At the HSE06 on r²SCAN geometries level, an In atom (bonded to 5 O; 3.52 Å from the defect) at an O vacancy (charge 0; the missing O was bonded to 1 In and 3 Zn; nearest metals In at 1.5 Å, Zn at 1.5 Å, Zn at 2.4 Å, Zn at 2.9 Å and In at 3.5 Å) in amorphous 5:1:6 indium-gallium-zinc oxide (remark: such values missed their lab check, which had only other elements; a learned potential made the glass; it may ionize in a larger cell) shows a ¹¹⁵In C_Q of -156 MHz.

According to HISS, a P atom occupying an O lattice site in IGZO (P2/m, monoclinic) (with its cations ordered, on the O site with 3 In + 1 Zn neighbours at a mean 2.12 Å, net spin 1 μB at charge +4 and 0 μB at charge +3) (remark: it has rearranged away from the named sites; one charge is never the lowest (negative U); an unsure charge correction; this method missed its lab check) has a (4+/3+) thermodynamic transition level above the valence band edge of 2.57 eV and a (4+/3+) thermodynamic transition level below the conduction band edge of 1.48 eV.